## L21 AlCu2Mn(110) slab, 6.2 Å film
PBEsol+DMFT results
long-time d-shell moment in the paramagnet (maximum over sites): 3.640 μB
max. instantaneous d moment: 3.752 μB

## Zn2Fe(110) slab (#139), 3.6 Å film
PBEsol+DMFT results
long-time d-shell moment in the paramagnet (maximum over sites): 2.216 μB
max. instantaneous d moment: 2.509 μB

## ZnPd6Cr (#47)
PBEsol+DMFT results
long-time d-shell moment in the paramagnet (maximum over sites): 4.096 μB
max. instantaneous d moment: 4.223 μB

## AlV4Se8 (#216)
PBEsol+DMFT results
long-time d-shell moment in the paramagnet (maximum over sites): 1.037 μB
max. instantaneous d moment: 2.067 μB
quasiparticle mass enhancement factor m*/m_b: 2.455

## VNi6Ge6 (P6/mmm), (10-11) surface, 3.8 Å film
PBEsol+DMFT results
remark: doubtful: the result may owe much to the strain of another method's geometry
long-time d-shell moment in the paramagnet (maximum over sites): 3.025 μB
max. instantaneous d moment: 3.263 μB

## Cu3O2F2 (#14)
PBEsol+DMFT results
long-time d-shell moment in the paramagnet (maximum over sites): 0.900 μB
max. instantaneous d moment: 0.960 μB

## Ni2PdPtFe2 (#123)
PBEsol+DMFT results
long-time d-shell moment in the paramagnet (maximum over sites): 2.639 μB
max. instantaneous d moment: 2.834 μB

## Co8N (Fm-3m), (111) surface, 4.1 Å film
PBEsol+DMFT results
long-time d-shell moment in the paramagnet (maximum over sites): 1.419 μB
max. instantaneous d moment: 1.826 μB
quasiparticle mass enhancement factor m*/m_b: 2.967